Calculated properties

the reaction NH2* + O* → NH* + OH* on Rh(111) / harmonic transition-state theory on RPBE//rev-vdW-DF2 / base-10 logarithm of the per-site forward rate constant in s⁻¹ at 200 °C and unit coverages 1.4 / base-10 logarithm of the per-site forward rate constant in s⁻¹ at 300 °C and unit coverages 3.4 / base-10 logarithm of the per-site forward rate constant in s⁻¹ at 400 °C and unit coverages 4.9 / log₁₀(k_−1/s⁻¹), reverse step, per site with θ = 1 for each reacting adsorbate, T = 300 °C 3.7
Lu5Sn3 [No. 193], r2SCAN-optimized geometry / r2SCAN + Boltzmann transport with a constant relaxation time (remark: this method missed its lab check on Hall coefficients for a constant mean free path; may not be converged) / weak-field ordinary Hall coefficient at 295 K with the magnetic field along the a axis -19.9 ×10⁻¹⁰ m³/C / 295 K low-field ordinary Hall coefficient (B along c, electrons negative, holes positive) -8.99 ×10⁻¹⁰ m³/C / 295 K ordinary Hall coeff. (low field, avg. over directions, − for electrons, + for holes) -16.3 ×10⁻¹⁰ m³/C
clean Mo(110) surface, reaction RuCp2 → C10H9Ru* + H* (by C-H scission; RuCp2 = bis(cyclopentadienyl)ruthenium), cell footprint 1.12 nm² / r2SCAN+rVV10 (remark: crowded by its periodic images) / Bader atomic charge of the Mo atom taking part in the reaction, at the transition state 0.22 e / Bader atomic charge of the C atom taking part in the reaction, at the transition state -0.37 e / Bader atomic charge of the H atom taking part in the reaction, at the transition state -0.14 e
one Sr atom on free-standing monolayer h-BN with a four-atom hole (one B and its three neighbours), where it lands, in a periodic sheet of 68 atoms / HSE06+rVV10 on r2SCAN+rVV10 geometries / energy of the highest occupied state referenced to the atom-side vacuum level -2.79 eV / lowest unoccupied molecular orbital (LUMO) energy with respect to the vacuum on the atom's side of the sheet -2.01 eV
Pbca HfO2 with 6.25% Si cation-site substitution and 1.56% uncompensated O-site vacancies, unstressed, disorder represented by a single Hf30Si2O63 quasirandom cell / PBEsol (remark: not checked against measurements) / calculated Eg (counting any defect levels) 2.2 eV
S at the Cu/TiN coincidence phase boundary with (111) planes facing each other and N-terminated TiN, 1 solute per 0.66 nm², 4:3 surface unit cell match, twist angle 30°, TiN strain -2.4% and -2.4% / r2SCAN (remark: not checked against measurements; an idealized interface, with no sites tried inside the TiN) / energy change on moving the solute from a substitutional site in bulk Cu to the most stable segregation site -0.07 eV
amorphous InGaZnO4, O atom (bonded to 3 Ga; 2.70 Å from the defect) at interstitial H (charge -1; as a hydroxyl; nearest metals Zn at 2.2 Å, Ga at 2.2 Å, Ga at 2.6 Å, Zn at 2.8 Å and In at 3.1 Å) / r2SCAN (remark: not checked against measurements; a learned potential made the glass; metals trap two of the electrons, and in HSE06 such forms are almost never as stable as charge +1; includes a lasting rearrangement of the glass; without the cell's charged background, about 0.2 eV higher per unit of positive charge; with the core hole its sign may differ) / O 1s XPS binding energy shift (initial-state approximation) referenced to the mean of all O sites in the defect-free film 0.36 eV / initial-state chemical shift of the O 1s XPS binding energy from the same atom's defect-free value -0.37 eV
[Ni(CH2N5)(H2O)5]⁺(aq) + CH2N5⁻(aq) ⇌ [Ni(CH2N5)2(H2O)4](aq) + H2O, ligand, in any protonation state: 5-aminotetrazolate / ωB97M-V/C-PCM//B3LYP-D4 with no outer waters (remark: the same calculation in ωB97M-V/SMD missed its lab check) / log10 of the association constant at 25 °C 6.9
gaseous BMe2I, name: iododimethylborane / binary-encounter-Bethe (BEB) theory on Hartree-Fock orbitals with an ωB97M-V threshold (remark: not checked against measurements) / electron-impact TICS at 10 eV 0.172 Å² / electron-impact TICS at 12 eV 1.08 Å² / electron-impact TICS at 15 eV 2.69 Å² / electron-impact TICS at 20 eV 5.78 Å² / electron-impact TICS at 30 eV 9.77 Å² / electron-impact TICS at 50 eV 12.6 Å²
H/Si(100)-(2×1) at one H per dimer atom, reaction Si-H* + HfCp2Me2 → Si-Me* + HfH(C5H5)2Me (HfCp2Me2 = bis(cyclopentadienyl)dimethylhafnium), 1.18 nm² slab cell, gas phase at 10 Pa / transition-state theory on rev-vdW-DF2//r2SCAN+rVV10 (remark: this method missed its lab check on sticking probabilities; with estimated vibrations) / base-10 logarithm of the per-site net rate in s⁻¹ at 150 °C, assuming no competing reactions -10.6 / base-10 logarithm of the per-site net rate in s⁻¹ at 250 °C, assuming no competing reactions -9.1 / base-10 logarithm of the per-site net rate in s⁻¹ at 350 °C, assuming no competing reactions -8.1 / base-10 logarithm of the per-site net rate in s⁻¹ at 450 °C, assuming no competing reactions -7.3
dissociation of adsorbed RuOF3 into adsorbed RuF3 and O on Ru(0001) / harmonic transition-state theory on optB88-vdW//rev-vdW-DF2 (remark: the same calculation in rev-vdW-DF2 missed its lab check on barriers) / log10 of the forward rate constant in s⁻¹ at 200 °C 8.9 / log10 of the forward rate constant in s⁻¹ at 300 °C 9.6 / log10 of the forward rate constant in s⁻¹ at 400 °C 10.1 / log₁₀(k_−1/s⁻¹), reverse step, per site with θ = 1 for each reacting adsorbate, T = 300 °C 2.9
Rb5Cd2Tl11 [No. 38], DFT-r2SCAN optimised structure, a0 < c0 < b0 / r2SCAN + SOC / product of bulk resistivity and electron mean free path for current along a, with constant mean free path 47.7 ×10⁻¹⁶ Ω m² / product of bulk resistivity and electron mean free path for current along b, with constant mean free path 387 ×10⁻¹⁶ Ω m² / c-axis ρ₀λ figure of merit in the constant-mean-free-path approximation 416 ×10⁻¹⁶ Ω m² / ρλ product (constant mean free path, from the direction-averaged conductivity) 116 ×10⁻¹⁶ Ω m²
vapor-phase conversion of RhCl(CO)2 into RhH(OH)Cl(CO)2 via H2O oxidative addition / CCSD(T)//ωB97X-D3(BJ) (remark: the same calculation in ωB97M-V missed its lab check on activation energies; its basis overbinds saddles with such heavy atoms, so the barrier is probably too low) / enthalpic barrier at 298 K from infinitely separated reactants along the singlet reaction path 66.5 kJ/mol
reaction Cr(PF3)2(g) + e⁻ → Cr(PF3)⁺(g) + PF3⁻(g) + e⁻ / B2GP-PLYP-D3(BJ)//ωB97X-D3(BJ) (remark: not checked against measurements; spin-contaminated) / thermochemical onset at 0 K 6.52 eV
S substituting for Co at the Σ3 (112)[1-10] symmetric tilt grain boundary in fluorite CoSi2, substituting for Co 1.2 Å from the boundary plane, one solute atom per 1.04 nm² / r2SCAN (remark: not checked against measurements) / segregation energy relative to a substitutional site in bulk CoSi2 (negative = favorable segregation) 0.02 eV
bulk ZnO (P63mc) in which scandium occupies 2.78% of the zinc positions (impurity density 1.2×10²¹ cm⁻³), periodic neutral impurities, r2SCAN lattice of the undoped host, spin-orbit coupling neglected / LAK on r2SCAN geometries (remark: the same calculation in HSE06 missed its lab check) / rigid-band blue shift of the absorption edge of the undoped host at the same electron density 1.319 eV / rigid-band conductivity effective mass of the pure host at the same free-electron density 0.469 m_0 / rigid-band unscreened plasma energy of the pristine host at equal electron density 1.86 eV
H-covered Si(001)-2×1, reaction SiH2(g) + H* → SiH3* (insertion in a surface bond) at a surface Ge atom next to Si, 2.36 nm² cell / ωB97M-V//r2SCAN+rVV10 (remark: not checked against measurements; a structure isn't fully relaxed) / reaction energy relative to the separated reactants -2.83 eV
monoclinic (P21/c) Hf0.5Zr0.5O2 with Lu on 12.5% of the cation sites and Nb on 12.5% of the cation sites, stress-free, one quasi-random Hf12Zr12Lu4Nb4O64 cell / r2SCAN+rVV10 (remark: not checked against measurements) / short lattice constant of the pseudocubic cell 5.107 Å / intermediate pseudocubic lattice parameter 5.214 Å / longest edge of the pseudocubic cell 5.269 Å
Ti3SiC2 [No. 194], Co diffusion via vacancies, substitutional on the Si site, paired with V_Si / HSE06 on r2SCAN geometries (remark: a hybrid on so coarse a k-mesh is unreliable in a metal) / magnetic moment of Co at the transition state 1.64 Bohr magnetons
dried non-crystalline SiO2 with strained, surface-exposed Si and free OH at an areal density of 1.4 nm⁻², N atom (bonded to 3 C; one of 2 alike) of intact adsorbed 1,3-dimethylimidazol-2-ylidene, areal coverage of 0.69 per square nanometer / r2SCAN on r2SCAN+rVV10 geometries (remark: one small patch, and a learned potential made the glass; the surface is metastable, as it has a lower form) / Bader charge on N in the ground state -1.33 e / atoms-in-molecules (AIM) charge on N with the core vacancy present and its charge counted -1.21 e / Bader electrons gained by the adsorbate upon core-hole creation (overestimates the charge transfer) 0.14
SiC [P63mc], P on C's site at the double Shockley stacking fault (6,2) on (0001), 4H polytype, Zhdanov numbers counted towards the Si face, charge +1 / r2SCAN (VASP) / Bader charge of P at the site nearest the fault plane -2.0 e / d_min(P–Si) at the site closest to the fault plane 2.139 Å / off-center displacement of P at the site closest to the fault plane 0.01 Å / Bader charge of P far from the fault -2.1 e / d_min(P–Si) far from the fault 2.143 Å / off-site shift Δr(P) at a site remote from the fault 0.03 Å
gas-phase dissociation Ir(acac)(CO) → Ir(acac) + CO, acac: acetylacetonato / PBE0-D3(BJ)//ωB97X-D3(BJ) (remark: not checked against measurements) / energy required to break the bond at T = 0 K 3.26 eV
the gas-phase reaction GeMe2(NH2)2 → GeMe(NH2)2 + Me / a collision-limit estimate on ωB97M(2)//PBE0-D3(BJ) (remark: not checked against measurements) / upper limit of log10 k∞ (k∞ in s⁻¹) at 200 °C -17.8 / upper limit of log10 k∞ (k∞ in s⁻¹) at 300 °C -11.4 / upper limit of log10 k∞ (k∞ in s⁻¹) at 400 °C -6.9
bis(N,N'-diisopropylacetamidinato)cobalt adsorbed on bare Cu(111), coverage 0.67 per nm², intact / vdW-DF2 (remark: partly dissociated, with a bond stretched by over 18%) / minimum Co-Cu distance between adsorbate Co and surface Cu 2.71 Å
post-reactive complex for MoO2Br2 + Si(NH2)3 → MoO2Br + SiBr(NH2)3 (gas phase), doublet; second reactant: a molecular model of a K centre, which is a threefold Si with an unpaired electron; surface modeled: silicon nitride / ωB97X-D3(BJ) / entropy with respect to the infinitely separated reactants (298 K, 1 bar) -178.2 J/(mol K) / d(Mo–N) of the additional bond between the reactants 2.16 Å / Mo-N MBO (additional reactant–reactant bond) 0.55 / total Hirshfeld charge of the reactant 1 fragment -0.43 e / integrated spin density on the atoms of reactant 1 0.95
clean Si(001)-2×1, calculated in a cell of four dimers, neutral Sn atom on Si's site, 1.18 nm² cell / r2SCAN+rVV10 (remark: this method missed its lab check) / ΔE(9→6), negative when favorable -0.02 eV
zinc-blende ZnTe, O_{i} center, Δμi = 0 for all elements, relative to the elemental phases / rev-vdW-DF2 with HSE06 band edges (remark: a lower state may be missing; not checked against measurements) / energy of defect formation with the Fermi level at the gap centre -0.44 eV / stable charge state q at midgap EF 0.00 e
gas-phase reaction AsCl2(OMe) → AsCl2 + OMe / PBE0-D3(BJ) / reactant As-O distance to the leaving group 1.743 Å / Wiberg-Mayer bond order to the leaving group (total) 0.90 / relaxed stretching force constant of the bond being broken 386 N/m / net Bader charge on the leaving group in the reactant -0.55 e / bond snapping energy (electronic, unrelaxed fragments) 315 kJ/mol
gaseous MoF5(NH2)⁺, doublet, cation of: amidopentafluoromolybdenum / ωB97X-D3(BJ) / largest F–Mo–N bond angle 180 °
amorphous Al2O3 with 7.2 OH per 100 Å² of surface, reaction OH* + APTES → C9H22NO3Si* + H2O (APTES = (3-aminopropyl)triethoxysilane), cell footprint 1.11 nm² / ωB97M-V//r2SCAN+rVV10 (remark: not checked against measurements; one patch of a glass that a learned potential made; the slab has a lower form) / energy of the adsorbed products relative to the separated reactants -1.59 eV / reaction energy including product desorption, relative to the separated reactants -0.64 eV / E_des of the gaseous product 0.96 eV
H-covered InP(110) at a coverage of 4.1 H atoms/nm², starting from the clean surface, simulation cell with a 1.47 nm² cross-section parallel to the surface / RPBE//r2SCAN+rVV10 (remark: r2SCAN+rVV10 missed its lab check on level shifts) / shift of the vacuum level from the unmodified surface, relative to the potential deep in the slab -0.10 eV
a-InZnO (In:Zn = 1:3), O atom (bonded to 1 In and 3 Zn; 3.49 Å from the defect) at interstitial H (charge -1; as a hydroxyl; nearest metals Zn at 2.3 Å, Zn at 2.4 Å, Zn at 2.5 Å, Zn at 2.7 Å and Zn at 2.9 Å) / r2SCAN (remark: such values missed their lab check; a learned potential made the glass; it may ionize in a larger cell; metals trap two of the electrons, and in HSE06 such forms are almost never as stable as charge +1; includes a lasting rearrangement of the glass) / C_Q (e²qQ/h) of ¹⁷O 2.43 MHz / asymmetry parameter of the nuclear quadrupole interaction 0.66